DFT results

Task: estimate the transition-state theory on r2SCAN+rVV10 result for the reaction Hf(NMe2)4 → Hf(NMe2)3* + NMe2* (Hf(NMe2)4 = tetrakis(dimethylamido)hafnium) at a full inhibitor layer of 1-hexyne (bound by BuCCH → C6H9* + ½ H2; 6.3 per nm²), less one molecule per cell, on bare Ru(0001) (1.57 nm² cell, gas at 10 Pa) (remark: not checked against measurements; from a constrained structure, not a true saddle; the final products' energy is unknown; with estimated vibrations).
Answer: log₁₀ of the net reaction rate per surface site (s⁻¹) at 150 °C, side reactions ignored -68.7, log₁₀ of the net reaction rate per surface site (s⁻¹) at 250 °C, side reactions ignored -56.8 and log₁₀ of the net reaction rate per surface site (s⁻¹) at 350 °C, side reactions ignored -48.8

Q: What does transition-state theory on rev-vdW-DF2//r2SCAN+rVV10 give for the reaction MoCp2H2 → C10H11Mo* + H* (by C-H scission; MoCp2H2 = bis(cyclopentadienyl)dihydridomolybdenum) at a full inhibitor layer of acetylacetone (enol) (bound by Hacac → C5H7O2* + ½ H2; 3.3 per nm²), less one molecule per cell, on clean Mo(110) (1.54 nm² surface unit cell, gas-phase pressure of 10 Pa) (remark: not checked against measurements; assumes that the H is carried off; the top may be a constrained point on the way into the layer; with estimated vibrations)?
A: The log₁₀ of the net reaction rate per surface site (s⁻¹) at 150 °C, side reactions ignored is -14.9, the log₁₀ of the net reaction rate per surface site (s⁻¹) at 250 °C, side reactions ignored is -12.3 and the log₁₀ of the net reaction rate per surface site (s⁻¹) at 350 °C, side reactions ignored is -10.5.

Q: What does transition-state theory on optB88-vdW//r2SCAN+rVV10 give for the reaction Ru(tmm)(CO)3 → Ru(tmm)(CO)2* + CO (Ru(tmm)(CO)3 = tricarbonyl(trimethylenemethane)ruthenium) at a full inhibitor layer of butanethiol (bound by BuSH + OH* → C4H9S* + H2O; 3.8 per nm²), less one molecule per cell, on model ruthenium native oxide, disordered RuO2 on Ru(0001), OH density 3.8 per nm² (1.57 nm² surface unit cell, gas-phase pressure of 10 Pa) (remark: not checked against measurements; a spectator ligand has slipped on or left its metal; an unconfirmed saddle; its electronic state is in doubt; one patch of a glass that a learned potential made; the reference layer relaxed to a lower form; with estimated vibrations)?
A: The log₁₀ of the net reaction rate per surface site (s⁻¹) at 150 °C, side reactions ignored is -23.9, the log₁₀ of the net reaction rate per surface site (s⁻¹) at 250 °C, side reactions ignored is -19.6 and the log₁₀ of the net reaction rate per surface site (s⁻¹) at 350 °C, side reactions ignored is -16.6.

Task: estimate the transition-state theory on r2SCAN+rVV10 result for the reaction C6H6N* + H2 → aniline + H* at a full inhibitor layer of aniline (bound by aniline + OH* → C6H6N* + H2O; 4.2 per nm²) on Cu2O(100) with a bridging OH density of 5.6 nm⁻², as a model of the native oxide on Cu (1.43 nm² surface unit cell, gas-phase pressure of 10 Pa) (remark: this method missed its lab check on layers' densities and losses; a higher saddle may lie on the way; a lower path may exist).
Answer: log₁₀ of the net reaction rate per surface site (s⁻¹) at 150 °C, side reactions ignored -15.5, log₁₀ of the net reaction rate per surface site (s⁻¹) at 250 °C, side reactions ignored -11.9, log₁₀ of the net reaction rate per surface site (s⁻¹) at 350 °C, side reactions ignored -9.4 and log₁₀ of the net reaction rate per surface site (s⁻¹) at 450 °C, side reactions ignored -7.7

Q: What does transition-state theory on rev-vdW-DF2//r2SCAN+rVV10 give for the reaction [C6H5N]H* + Hf(NMe2)4 → [C6H5N]Hf(NMe2)3* + HNMe2 (Hf(NMe2)4 = tetrakis(dimethylamido)hafnium) at a full inhibitor layer of aniline (bound by aniline + OH* → C6H6N* + H2O; 4.5 per nm²), less one molecule per cell, on OH-terminated amorphous Al2O3 (7.2 OH nm⁻²) (1.11 nm² surface unit cell, gas-phase pressure of 10 Pa) (remark: not checked against measurements; one patch of a glass that a learned potential made; the slab has a lower form; with estimated vibrations)?
A: The log₁₀ of the net reaction rate per surface site (s⁻¹) at 150 °C, side reactions ignored is -22.0, the log₁₀ of the net reaction rate per surface site (s⁻¹) at 250 °C, side reactions ignored is -19.0 and the log₁₀ of the net reaction rate per surface site (s⁻¹) at 350 °C, side reactions ignored is -17.0.

Task: estimate the transition-state theory on r2SCAN+rVV10 result for the reaction BuCN → C5H8N* + H* (by C-H scission, with the H going to the surface's N; BuCN = pentanenitrile) on pristine (100) surface of TiN (1.16 nm² surface unit cell, gas-phase pressure of 10 Pa) (remark: this method missed its lab check on sticking probabilities; the product can fall back, so it assumes a further step that takes 1 s; with estimated vibrations).
Answer: log₁₀ of the net reaction rate per surface site (s⁻¹) at 150 °C, side reactions ignored -8.0, log₁₀ of the net reaction rate per surface site (s⁻¹) at 250 °C, side reactions ignored -9.3, log₁₀ of the net reaction rate per surface site (s⁻¹) at 350 °C, side reactions ignored -10.1 and log₁₀ of the net reaction rate per surface site (s⁻¹) at 450 °C, side reactions ignored -10.6

Task: estimate the transition-state theory on rev-vdW-DF2//r2SCAN+rVV10 result for the reaction O-H* + MoO2Cl2 → O-MoO2Cl* + HCl at a full inhibitor layer of CF3COOH (bound by CF3COOH + OH* → C2O2F3* + H2O; 3.4 per nm²), less one molecule per cell, on OH-terminated amorphous SiO2 (4.1 OH nm⁻²) (1.45 nm² surface unit cell, gas-phase pressure of 10 Pa) (remark: not checked against measurements; one patch of a glass that a learned potential made; the slab has a lower form; with estimated vibrations).
Answer: log₁₀ of the net reaction rate per surface site (s⁻¹) at 250 °C, side reactions ignored -6.1, log₁₀ of the net reaction rate per surface site (s⁻¹) at 400 °C, side reactions ignored -5.0 and log₁₀ of the net reaction rate per surface site (s⁻¹) at 550 °C, side reactions ignored -4.3

Q: What does transition-state theory on r2SCAN+rVV10 give for the reaction RuCp2 → C10H9Ru* + H* (by C-H scission; RuCp2 = bis(cyclopentadienyl)ruthenium) on clean Cu(111) (0.88 nm² surface unit cell, gas-phase pressure of 10 Pa) (remark: this method missed its lab check on sticking probabilities; assumes that the H is carried off)?
A: The log₁₀ of the net reaction rate per surface site (s⁻¹) at 150 °C, side reactions ignored is -1.4, the log₁₀ of the net reaction rate per surface site (s⁻¹) at 250 °C, side reactions ignored is -1.1, the log₁₀ of the net reaction rate per surface site (s⁻¹) at 350 °C, side reactions ignored is -0.9 and the log₁₀ of the net reaction rate per surface site (s⁻¹) at 450 °C, side reactions ignored is -0.6.

Q: What does transition-state theory on ωB97M-V//r2SCAN+rVV10 give for the reaction Hf(NMe2)4 → HfC8H24N4* (in which the surface's N-Si bond parts; Hf(NMe2)4 = tetrakis(dimethylamido)hafnium) on a-Si3N4 surface bearing 4.3 NH2 groups and 4.3 NH groups per nm² (1.16 nm² surface unit cell, gas-phase pressure of 10 Pa) (remark: r2SCAN+rVV10 missed its lab check on sticking probabilities; its edge-sharing tetrahedra may be unusually reactive; one patch of a glass that a learned potential made; other bonds change too; the adsorbed molecule has a nearly broken bond; the slab has a lower form; with estimated vibrations)?
A: The log₁₀ of the net reaction rate per surface site (s⁻¹) at 150 °C, side reactions ignored is -6.7, the log₁₀ of the net reaction rate per surface site (s⁻¹) at 250 °C, side reactions ignored is -6.7, the log₁₀ of the net reaction rate per surface site (s⁻¹) at 350 °C, side reactions ignored is -6.7 and the log₁₀ of the net reaction rate per surface site (s⁻¹) at 450 °C, side reactions ignored is -6.7.

Q: What does transition-state theory on rev-vdW-DF2//r2SCAN+rVV10 give for the reaction [C4H9O3P]H* + MoCl5 → [C4H9O3P]MoCl4* + HCl at a full inhibitor layer of butylphosphonic acid (bound by BuPO3H2 + OH* → PC4H10O3* + H2O; 3.4 per nm²) on OH-terminated amorphous TiO2 (4.1 OH nm⁻²) (1.46 nm² surface unit cell, gas-phase pressure of 10 Pa) (remark: not checked against measurements; from a constrained structure, not a true saddle; one patch of a glass that a learned potential made; the products lie above the transition state; with estimated vibrations)?
A: The log₁₀ of the net reaction rate per surface site (s⁻¹) at 250 °C, side reactions ignored is -1.5, the log₁₀ of the net reaction rate per surface site (s⁻¹) at 400 °C, side reactions ignored is -1.0 and the log₁₀ of the net reaction rate per surface site (s⁻¹) at 550 °C, side reactions ignored is -1.0.

Task: estimate the transition-state theory on rev-vdW-DF2//r2SCAN+rVV10 result for the reaction HfCpCl3 → C5H4Cl3Hf* + H* (by C-H scission; HfCpCl3 = trichloro(cyclopentadienyl)hafnium) at a full inhibitor layer of acetic acid (bound by AcOH → C2H3O2* + ½ H2; 7.4 per nm²) on clean W(110) (1.48 nm² surface unit cell, gas-phase pressure of 10 Pa) (remark: not checked against measurements; from a constrained structure, not a true saddle; the final products' energy is unknown; the inhibitors move aside, over an unknown barrier; with estimated vibrations).
Answer: log₁₀ of the net reaction rate per surface site (s⁻¹) at 150 °C, side reactions ignored -62.1, log₁₀ of the net reaction rate per surface site (s⁻¹) at 250 °C, side reactions ignored -50.6 and log₁₀ of the net reaction rate per surface site (s⁻¹) at 350 °C, side reactions ignored -42.7

Task: estimate the transition-state theory on HSE06-D3(BJ)//r2SCAN+rVV10 result for the reaction O-H* + HfCp(NMe2)3 → O-Hf(C5H5)(NMe2)2* + HNMe2 (HfCp(NMe2)3 = (cyclopentadienyl)tris(dimethylamido)hafnium) at a full inhibitor layer of bis(dimethylamino)dimethylsilane (bound by SiMe2(NMe2)2 + H* → SiC4H12N* + C2H7N; 1.7 per nm²) on amorphous HfO2 with 6.7 OH per nm² (1.19 nm² cell, gas at 10 Pa) (remark: not checked against measurements; a product has no bond to the surface, and might desorb; a surface atom is drawn up, over an unknown barrier; one patch of a glass that a learned potential made; with estimated vibrations).
Answer: log₁₀ of the net reaction rate per surface site (s⁻¹) at 150 °C, side reactions ignored -20.5, log₁₀ of the net reaction rate per surface site (s⁻¹) at 250 °C, side reactions ignored -17.9 and log₁₀ of the net reaction rate per surface site (s⁻¹) at 350 °C, side reactions ignored -16.2

Task: estimate the transition-state theory on optB88-vdW//r2SCAN+rVV10 result for the reaction O-H* + Hf(MeCp)2Me(OMe) → O-Hf(MeCp)2(OMe)* + CH4 (Hf(MeCp)2Me(OMe) = methoxo(methyl)bis(methylcyclopentadienyl)hafnium) on a-WO3 surface (4.1 OH nm⁻²) representing the native oxide of tungsten (1.46 nm² surface unit cell, gas-phase pressure of 10 Pa) (remark: r2SCAN+rVV10 missed its lab check on sticking probabilities; an approximate top, which may be no true saddle; one patch of a glass that a learned potential made).
Answer: log₁₀ of the net reaction rate per surface site (s⁻¹) at 150 °C, side reactions ignored 4.1, log₁₀ of the net reaction rate per surface site (s⁻¹) at 250 °C, side reactions ignored 4.1, log₁₀ of the net reaction rate per surface site (s⁻¹) at 350 °C, side reactions ignored 4.0 and log₁₀ of the net reaction rate per surface site (s⁻¹) at 450 °C, side reactions ignored 3.9

Q: What does transition-state theory on r2SCAN+rVV10 give for the reaction MoCl5 → MoCl4* + Cl* at a full inhibitor layer of aniline (bound by aniline → C6H6N* + H*; 2.7 per nm²), less one molecule per cell, on bare NiSi(010), in the setting Pnma, whose b is the shortest axis (1.13 nm² cell, gas at 10 Pa) (remark: not checked against measurements; an upper limit; other bonds change too; the slab has a lower form; with estimated vibrations)?
A: The log₁₀ of the net reaction rate per surface site (s⁻¹) at 250 °C, side reactions ignored is 4.1, the log₁₀ of the net reaction rate per surface site (s⁻¹) at 400 °C, side reactions ignored is 4.1 and the log₁₀ of the net reaction rate per surface site (s⁻¹) at 550 °C, side reactions ignored is 4.0.

Q: What does transition-state theory on optB88-vdW//r2SCAN+rVV10 give for the reaction C4H12NSi* + H2 → C4H13NSi + H* at a full inhibitor layer of bis(dimethylamino)dimethylsilane (bound by SiMe2(NMe2)2 + H* → SiC4H12N* + C2H7N; 3.1 per nm²) on OH-terminated amorphous Ta2O5 (4.7 OH nm⁻²) (1.27 nm² surface unit cell, gas-phase pressure of 10 Pa) (remark: r2SCAN+rVV10 missed its lab check on layers' densities and losses; from a constrained structure, not a true saddle; one patch of a glass that a learned potential made; the loss may only thin the layer; the slab has a lower form; with estimated vibrations)?
A: The log₁₀ of the net reaction rate per surface site (s⁻¹) at 150 °C, side reactions ignored is -27.0, the log₁₀ of the net reaction rate per surface site (s⁻¹) at 250 °C, side reactions ignored is -21.1, the log₁₀ of the net reaction rate per surface site (s⁻¹) at 350 °C, side reactions ignored is -17.1 and the log₁₀ of the net reaction rate per surface site (s⁻¹) at 450 °C, side reactions ignored is -14.1.